First-principles data

stannite Cu2HgGeS4 (I-42m, tetragonal), +3.38% shear strain between [001] and [110]; AM05; lowest zone-centre optic mode frequency (negative when imaginary): 37.99 cm^-1
HfMnRuRh (F-43m); HSE06 (remark: without LO-TO splitting); highest optical phonon frequency at Γ: 220 cm^-1
Mg3ZnO2S2 (C2); LDA; conduction-band effective mass: 0.23 m₀
ZnAg3 (Pm-3m); OFR2; atomic volume: 16.1 Å³/atom
SrCaZn2Cl8 (I-4, tetragonal); r2SCAN+D3(BJ)-ATM; hole effective mass (harmonic mean over directions): 1.632 m₀; energy relative to the composition-weighted average of SrZnCl4 and CaZnCl4 in their I41/a forms: 3.013 meV atom⁻¹
InGa3N2As2 (R3m, rhombohedral); PET-MAD-S 1.6 (machine-learned potential); C44: 35.86 GPa; Poisson's ratio from the Hill-averaged bulk and shear moduli: 0.328; Vickers hardness (empirical model): 5.157 GPa; polycrystalline longitudinal elastic wave velocity vl: 4.772 km/s; vt (polycrystal): 2.415 km/s; Debye temperature derived from elastic moduli: 308.8 K
RhIr2Mg3 (P4/mmm, tetragonal); r2SCAN (remark: without LO-TO splitting); highest optical phonon frequency at Γ: 328 cm^-1
MgTlBiCl6 (P312, trigonal); PBEsol; lowest zone-centre optic mode frequency (negative when imaginary): 27.37 cm^-1; mean electronic dielectric constant ε∞: 3.584; orientationally averaged refractive index in the long-wavelength limit: 1.893; birefringence (ne − no): -0.069
Zn3C (R-3m, rhombohedral); PET-OMat-S (machine-learned potential); lowest zone-centre optic mode frequency (negative when imaginary): 33.33 cm^-1
Cu3Ge (Pm-3m, cubic); PET-OMat-S (machine-learned potential); atomic volume: 12.8 Å³/atom
CsInF2Cl2 (P4/mmm, tetragonal); HSE06; ΔEf: -2.19 eV atom⁻¹
In2SSe2 (Cm, monoclinic); r2SCAN; hole effective mass (harmonic mean over directions): 0.991 m₀
Mg6AgGa2 (P-62m, hexagonal); PET-OMat-S (machine-learned potential); C44: 21.33 GPa; Poisson's ratio from the Hill-averaged bulk and shear moduli: 0.273; polycrystalline longitudinal elastic wave velocity vl: 4.738 km/s; vt (polycrystal): 2.648 km/s; Debye temperature derived from elastic moduli: 322.5 K
Cd2ThS4 (Cmmm), on the lattice of Ca2ThS4; DD-RSH-CAM+SOC; theoretical smallest direct gap: 1.493 eV
Ca3Sn2PbTe6 (C2/m, monoclinic), +0.5% biaxial strain in the (001) plane; PET-OMAD-S (machine-learned potential); strain-induced change in total energy: 0.405 meV atom⁻¹; ⟨σ∥⟩ (tension positive): 0.406 GPa
alpha-quartz SiO2 (P3221, trigonal); G0W0+BSE; binding energy of the first direct exciton: 1.229 eV; index of refraction at 589 nm (excitons included): 1.569; vs lab value: exciton binding energy 0.6 eV (α-quartz, single crystal, approximate, absorption edge minus first exciton peak), refractive index 1.553 (quartz, at 589.3 nm, 293 K)